We ran PBE on TiAlSi [Fdd2] and found that its V/N is 15.4 A^3/atom.